Computed values

## Sc4TaIr5 [P4/mmm]
r2SCAN results
absorption of a small sphere in water (400 to 700 nm): 19 μm²/μm³
absorption of a small sphere in water (700 to 1350 nm): 4.5 μm²/μm³

## Hf3Co2Zn3 [P-62m]
r2SCAN results
absorption of a small sphere in water (400 to 700 nm): 15 μm²/μm³
absorption of a small sphere in water (700 to 1350 nm): 5.3 μm²/μm³

## Au7Zn2Al2 [Imm2]
r2SCAN results
absorption of a small sphere in water (400 to 700 nm): 15 μm²/μm³
absorption of a small sphere in water (700 to 1350 nm): 2.5 μm²/μm³

## MnZr2N3 [Immm]
r2SCAN results
absorption of a small sphere in water (400 to 700 nm): 12 μm²/μm³
absorption of a small sphere in water (700 to 1350 nm): 7.3 μm²/μm³

## Yb3SbBr3 [Pm-3m]
r2SCAN+rVV10 results
absorption of a small sphere in water (400 to 700 nm): 9.1 μm²/μm³
absorption of a small sphere in water (700 to 1350 nm): 5.9 μm²/μm³

## MgIn4 [P4/mmm]
r2SCAN results
absorption of a small sphere in water (400 to 700 nm): 3.5 μm²/μm³
absorption of a small sphere in water (700 to 1350 nm): 0.78 μm²/μm³

## ZnTi5N6 [C2/m]
r2SCAN results
absorption of a small sphere in water (400 to 700 nm): 27 μm²/μm³
absorption of a small sphere in water (700 to 1350 nm): 7.3 μm²/μm³

## Hf2Ru5ZnB2 [P4/mbm]
r2SCAN results
absorption of a small sphere in water (400 to 700 nm): 10 μm²/μm³
absorption of a small sphere in water (700 to 1350 nm): 6.1 μm²/μm³

## TiW3P4 [Pm]
r2SCAN results
absorption of a small sphere in water (400 to 700 nm): 13 μm²/μm³
absorption of a small sphere in water (700 to 1350 nm): 4.2 μm²/μm³

## YSc2ZrAs4 [P2/m]
r2SCAN results
absorption of a small sphere in water (400 to 700 nm): 12 μm²/μm³
absorption of a small sphere in water (700 to 1350 nm): 7.4 μm²/μm³

## YAg3Zn8 [P3m1]
r2SCAN results
absorption of a small sphere in water (400 to 700 nm): 14 μm²/μm³
absorption of a small sphere in water (700 to 1350 nm): 3.5 μm²/μm³

## Fe7Ir [P4/mmm]
r2SCAN results
absorption of a small sphere in water (400 to 700 nm): 14 μm²/μm³
absorption of a small sphere in water (700 to 1350 nm): 4.9 μm²/μm³